compound & space group & system & observed & method & remark & result \\
\hline
CaZr2Pd9 & P4/mmm & - & - & HSE06 hybrid DFT & - & density of states within about 0.4 eV of the Fermi energy 0.217 states/eV per atom \\
MoNb$_{10}$ & #12 & (001)-oriented surface, 18.5 Å thick & - & r2SCAN meta-GGA & - & density of states within about 0.2 eV of the Fermi energy 1.241 states/eV per atom \\
ZnHg$_3$Se$_4$ & #121 & neutral V$_\text{Se}$, 32-atom simulation cell & - & DFT (PBEsol) & - & computed largest eigenvalue gap in the neighborhood of the Fermi level 0.275 eV; computed electronic gap between occupied and empty levels 0.275 eV \\
Co$_3$ZnTe$_4$O$_{12}$ & #2 & - & - & HSE06 hybrid DFT & not the ground state & E$_f$ -1.17 eV per atom \\
Ga$_2$In$_4$PdLa & #123 & neutral O$_\text{i}$, 32-atom simulation cell & - & DFT (PBEsol) & - & density of states within about 0.4 eV of the Fermi energy 0.305 states/eV per atom \\
Nb$_4$Ta & #87 & - & - & r²SCAN+SOC & - & density of states within about 0.4 eV of the Fermi energy 1.364 states/eV per atom \\
Zr$_3$GeO$_8$ & #121 & neutral Ge$_\text{Zr}$ (4-fold site), 24-atom host supercell, chemical potentials taken from the elemental phases & - & HSE06 hybrid DFT & doubtful: it includes the strain energy of another functional's geometry & defect formation enthalpy ΔH$_f$ 6.18 eV \\
MnSc$_2$Mg & #123 & (110)-oriented surface, 6.7 Å thick & - & DFT (PBEsol) & - & surface energy γ 1.33 J/m² \\
In$_2$PdRh$_3$Y$_2$ & #156 & neutral Y$_\text{In}$ (next to 6 Rh), 32-atom simulation cell & - & r²SCAN+SOC & - & density of states within about 0.4 eV of the Fermi energy 0.583 states/eV per atom \\
BaLaNO & R3m & (11-20) surface, 5.7 Å film & - & HISS & - & computed minimum direct band gap 1.747 eV \\
Mn2Rh3Ge & P-3m1 & (11-20) surface, 8.5 Å film & - & r2SCAN meta-GGA & - & computed band gap 0.00 eV \\
AlCo$_3$Zr$_2$ & #194 & (10-10)-oriented surface, 4.4 Å thick & - & r2SCAN meta-GGA & - & mean nearest-neighbour distance 2.451 Å; film thickness measured between the outermost atomic centers 3.421 Å; shortest interatomic distance d$_{min}$ 2.275 Å \\
BiCaO$_2$I & #107 & (100)-oriented surface, 4.0 Å thick & - & DFT-LDA & - & surface energy γ 0.62 J/m² \\
Mg3BN3 & P4/mmm & Sn substituting for B, 1 in 4 & - & TASK & - & total magnetic moment per cell 1 μ_B; largest single-site spin moment (m$_{max}$) 0.125 μ_B \\
Ni$_3$Ti$_7$ & #186 & - & - & DFT (PBEsol) & - & lowest zone-center optical phonon frequency (negative if imaginary) 67.34 cm-1 \\
Pt$_4$Mo & #139 & (110)-oriented surface, 7.7 Å thick & - & r²SCAN+SOC & - & surface energy γ 2.34 J/m² \\
NiCaPN & #129 & (100)-oriented surface, 7.2 Å thick & - & r²SCAN+rVV10 & - & density of states within about 0.2 eV of the Fermi energy 0.408 states/eV per atom \\
Fe$_3$CaO$_4$ & #221 & - & - & PBEsol+DMFT & - & highest long-lived on-site d-electron moment in the paramagnetic (PM) phase 3.864 μ_B; max. d-shell μ$_{inst}$ 3.881 μ_B \\
InAgTe$_2$ & #122 & Pb$_\text{In}$, 1 in every 8 substituted & - & PET-OMat-S (machine-learned potential) & - & substitution energy E$_{sub}$ 0.79 eV \\
MoNi2Zn & P4/mmm & (110) surface, 9.3 Å film & - & HSE06 hybrid DFT & - & work function 4.37 eV \\
AgKF$_5$ & #12 & - & - & r²SCAN+D3(BJ) & - & V/N 14.3 A^3/atom \\
Pd$_2$Si & #157 & In$_\text{Pd}$ (11-fold site), 1 in every 18 substituted & - & r2SCAN meta-GGA & - & density of states within about 0.4 eV of the Fermi energy 0.200 states/eV per atom \\
AlIn$_2$As$_2$Sb & #12 & - & - & DFT (PBEsol) & - & V/N 22.6 A^3/atom \\
Co$_2$AsTe$_2$ & - & Sn$_\text{As}$ in a sheet, 1 in every 7 substituted & - & DFT (PBEsol) & - & substitution energy E$_{sub}$ 0.48 eV \\
scrutinyite-type SnO$_2$ & - & (110)-oriented surface, 11.0 Å thick & SnO2 (P42/mnm): ionisation energy 8.6 eV & DFT-LDA & - & ionization energy 7.50 eV \\
Ta$_6$CN$_2$ & #164 & neutral C$_\text{N}$, 36-atom simulation cell & - & r2SCAN meta-GGA & - & average nearest-neighbor outward relaxation at the defect site -0.003 Å; largest atomic shift in the host crystal 0.011 Å \\
ErRbO$_2$ & #166 & (11-20)-oriented surface, 6.9 Å thick & - & MACE-MPA-0+D3(BJ) (machine-learned potential) & - & surface energy γ 1.06 J/m² \\
PdNb$_2$ & #69 & Ti$_\text{Nb}$, 1 in every 18 substituted & - & HSE06 hybrid DFT & - & substitution energy E$_{sub}$ 0.02 eV \\
ZnNi$_3$Sc$_2$ & #194 & Mg$_\text{Sc}$, 1 in every 12 substituted & - & DFT (PBEsol) & - & substitution energy E$_{sub}$ 0.50 eV \\
W2B2C & Imm2 & - & - & revTPSS & doubtful: it includes the strain energy of another functional's geometry & E$_f$ 0.21 eV per atom \\
Rh3CuAl4 & Pmmm & neutral Al-on-Rh antisite (site 1 of 2), 32-atom cell & - & vdW-DF-C09 & - & density of states within about 0.4 eV of the Fermi energy 0.354 states/eV per atom \\
Y2IrAuC & P4/mmm & - & - & DFT (PBEsol) & - & C33 478.0 GPa; C44 40.64 GPa; isotropic Poisson ratio (VRH) 0.291 \\